First-principles data

CuHfSc₂ (space group P4/mmm, no. 123); HSE06; elastic constant C13 58.48 GPa; elastic constant C33 131.2 GPa; elastic constant C44 48.46 GPa; Poisson's ratio (Voigt–Reuss–Hill average) 0.285; speed of sound (longitudinal, polycrystalline) 4.513 km/s; transverse sound velocity vt of the polycrystalline aggregate 2.476 km/s
AlCu₂ScSe₄ (space group I-42m, no. 121); PBEsol; elastic constant C13 59.74 GPa; elastic constant C33 79.53 GPa; elastic constant C44 15.38 GPa; Poisson's ratio (Voigt–Reuss–Hill average) 0.420
AgIn₂Zr (space group P4/mmm, no. 123); PBEsol; elastic constant C13 76.84 GPa; elastic constant C33 154.8 GPa; elastic constant C44 61.52 GPa; direction-averaged Drude plasma frequency 4.463 eV; in-plane Drude plasma frequency 4.216 eV; unscreened plasma frequency along c 4.920 eV
Mg₄O₅Zn (space group R-3m, no. 166); PBEsol; elastic constant C13 79.16 GPa; elastic constant C33 340.1 GPa; elastic constant C44 92.89 GPa; Poisson's ratio (Voigt–Reuss–Hill average) 0.233; speed of sound (longitudinal, polycrystalline) 8.506 km/s; transverse sound velocity vt of the polycrystalline aggregate 5.019 km/s
IrMo (space group P4/mmm, no. 123); r²SCAN; elastic constant C13 227.8 GPa; elastic constant C33 562.8 GPa; elastic constant C44 232.4 GPa; Poisson's ratio (Voigt–Reuss–Hill average) 0.260; speed of sound (longitudinal, polycrystalline) 6.040 km/s; transverse sound velocity vt of the polycrystalline aggregate 3.439 km/s
Ge₃Si₇ (space group R3m, no. 160); GFN1-xTB (tight binding); elastic constant C13 45.29 GPa; elastic constant C33 149.4 GPa; elastic constant C44 37.15 GPa; Poisson's ratio (Voigt–Reuss–Hill average) 0.277; HV (empirical estimate) 6.355 GPa; speed of sound (longitudinal, polycrystalline) 6.702 km/s
BeCd2ZnSe4 (space group R3m); PBEsol; elastic constant C13 40.83 GPa; elastic constant C33 119.0 GPa; elastic constant C44 17.72 GPa; Poisson's ratio (Voigt–Reuss–Hill average) 0.340; speed of sound (longitudinal, polycrystalline) 3.997 km/s; transverse sound velocity vt of the polycrystalline aggregate 1.966 km/s
CaPbSSe (space group R3m, no. 160); PBEsol; elastic constant C13 42.16 GPa; elastic constant C33 89.67 GPa; elastic constant C44 45.64 GPa; Poisson's ratio (Voigt–Reuss–Hill average) 0.260; speed of sound (longitudinal, polycrystalline) 4.131 km/s; transverse sound velocity vt of the polycrystalline aggregate 2.353 km/s
CdKLiO₂ (space group P3m1, no. 156); PBEsol; elastic constant C13 44.31 GPa; elastic constant C33 118.7 GPa; elastic constant C44 35.25 GPa; Poisson's ratio (Voigt–Reuss–Hill average) 0.280; speed of sound (longitudinal, polycrystalline) 4.955 km/s; transverse sound velocity vt of the polycrystalline aggregate 2.741 km/s
Mg2AgAlS4 (space group I-42m); PBEsol; elastic constant C13 57.07 GPa; elastic constant C33 76.85 GPa; elastic constant C44 26.82 GPa; Poisson's ratio (Voigt–Reuss–Hill average) 0.364; speed of sound (longitudinal, polycrystalline) 5.509 km/s; transverse sound velocity vt of the polycrystalline aggregate 2.547 km/s
F₄MgRbTl (space group I4mm, no. 107); PBEsol; elastic constant C13 24.10 GPa; elastic constant C33 56.26 GPa; elastic constant C44 8.07 GPa; Poisson's ratio (Voigt–Reuss–Hill average) 0.325; speed of sound (longitudinal, polycrystalline) 3.350 km/s; transverse sound velocity vt of the polycrystalline aggregate 1.705 km/s
Al₂CaZn (space group R-3m, no. 166); PBEsol; elastic constant C13 29.50 GPa; elastic constant C33 57.07 GPa; elastic constant C44 31.50 GPa; direction-averaged Drude plasma frequency 5.021 eV; in-plane Drude plasma frequency 5.168 eV; unscreened plasma frequency along c 4.711 eV